DFT results

Formula & Symmetry & System & Theory & Remark & Electron work function [eV] & experimental value \\
\hline
tetragonal YSc$_{2}$Pd$_{3}$ & P4/mmm & (1 0 1) facet, 9.4 Å film & DFT-r2SCAN & - & 3.41 & - \\
ThSi2-type yttrium disilicide & - & (1 1 0) facet, 5.5 Å film & rev-vdW-DF2 & - & 4.10 & YSi2 (phase not stated): work function 3.26 eV \\
Pd$_{5}$SnSe$_{2}$ & - & neutral Se vacancy defect in a sheet, 32-atom cell & DFT-PBEsol & doubtful & 4.86 & - \\
trigonal SrLaPt$_{2}$P$_{2}$ & P$\bar{3}$m1 & (11$\bar{2}$0) facet, 6.2 Å film & DFT-HSE06 & - & 3.70 & - \\
cubic Ti$_{2}$NbIn & Fm$\bar{3}$m & (1 1 0) facet, 6.9 Å film & DFT-r2SCAN & - & 4.35 & - \\
tetragonal CeOsSi$_{3}$ & I4mm & (1 0 0) facet, 10.4 Å film & DFT-PBEsol & - & 4.26 & - \\
rhombohedral YHfP$_{2}$ & R$\bar{3}$m & (11$\bar{2}$0) facet, 5.7 Å film & DFT-PBEsol & - & 3.83 & - \\
tetragonal Ba$_{8}$La & I4/mmm & (1 0 0) facet, 12.6 Å film & DFT-PBEsol & - & 2.44 & - \\
Hf$_{2}$Co$_{2}$Zn & - & (010) slab, about 10 Å thick (on the ordered crystal's own axes), with Cu for the outermost Co & DFT-HSE06 & - & 4.10 & - \\
SrCaAg & I4mm & (100) surface, 7.6 Å film & DFT (LDA) & doubtful: the cells may differ in a second way, such as a distortion that only some of them made, so their differences needn't come from the stated change & 2.04 & - \\
trigonal IrCo$_{3}$Ni$_{2}$ & P3m1 & (11$\bar{2}$0) facet, 7.7 Å film & DFT (LDA) & - & 4.93 & - \\
Pt$_{2}$Cu & - & (0001) slab, about 13 Å thick, with Au for the outermost Pt & DFT-r2SCAN & doubtful & 4.97 & - \\
tetragonal Co$_{2}$Pt$_{3}$Cu & P4/mmm & (1 0 1) facet, 10.4 Å film & EV93 & - & 4.08 & - \\
L12 titanium trialuminide & - & (1 1 1) facet, 11.4 Å film & DFT-PBEsol & - & 4.48 & - \\
tetragonal CaY$_{2}$O$_{2}$ & I4/mmm & (1 0 0) facet, 9.7 Å film & DFT-PBEsol & - & 2.59 & - \\
NiBiTe & P3m1 & (11-20) surface, 4.0 Å film & DFT-PBEsol & - & 4.64 & - \\
tetragonal TaPtZn$_{2}$ & P4mm & (1 1 0) facet, 4.0 Å film & DFT-HSE06 & - & 4.40 & - \\
tetragonal TiPd$_{2}$ & I4/mmm & (0 0 1) facet, 17.2 Å film & HISS & - & 4.62 & - \\
Mg4Pt2PdAg & R-3m & (11-20) surface, 6.7 Å film & DFT-PBEsol & - & 4.19 & - \\
rhombohedral NiAuSn$_{6}$ & R$\bar{3}$ & (11$\bar{2}$0) facet, 12.7 Å film & DFT-r2SCAN & - & 4.32 & - \\
tetragonal ZrAg$_{2}$ & I4/mmm & (1 0 0) facet, 8.8 Å film & DFT-PBEsol & - & 4.07 & - \\
rhombohedral Rh$_{2}$Pd$_{3}$ & R$\bar{3}$m & (10$\bar{1}$1) facet, 9.4 Å film & DFT-r2SCAN & - & 4.88 & - \\
orthorhombic TaMoSi & Ima2 & (0 1 0) facet, 12.0 Å film & BEEF-vdW & - & 4.16 & - \\
monoclinic ScIrGa$_{2}$ & P2$_{1}$/m & (0 0 1) facet, 4.8 Å film & r2SCAN+SOC & - & 4.06 & - \\